Calculated properties

* Mo(110) with one threefold-site O atom per two top-layer Mo atoms (2×1 periodicity), surface Mo atom (bonded to O and 10 Mo, and to O of the adsorbate; 1.1 Å below the adsorbate-free surface's top heavy atom) beside reacted AlMe2(OiPr) (split into C4H10AlO (on Mo and O) and CH3 (on Mo)), coverage 0.89 × 10¹⁴ cm⁻²: r2SCAN on r2SCAN+rVV10 geometries (remark: other products may be lower) ground-state Bader charge of Mo 0.38 e, Bader atomic charge q(Mo) in the core-hole final state, hole charge counted -0.04 e